{"compound": "tetragonal Na2HgO2", "space_group": "#139", "system": "-1.5% equibiaxial strain in (001)", "method": "PBEsol", "remark": "doubtful", "smallest first-neighbour distance of mercury [Å]": 1.974, "longest Hg–neighbour distance in the first coordination sphere [Å]": 1.974}